HSE06 predicts that a defect pair of a Si-for-In substitution and a Zn-for-In substitution (Si_{In}–Zn_{In}) in bixbyite diindium trioxide (charge +1, spin 1/2, on the In site with 6 O at a mean 2.19 Å and the In site with 6 O at a mean 2.19 Å, about C1 symmetry, nucleus: In with 6 O at 2.12 to 2.33 Å, 2.12 Å from the atom with the most spin) (remark: a lower, rearranged state exists; the isotropic part lacks core polarization) has a principal ¹¹⁵In hyperfine value (smallest in size) of -137 MHz, a principal ¹¹⁵In hyperfine value (middle in size) of -137 MHz and a principal ¹¹⁵In hyperfine value (largest in size) of -151 MHz.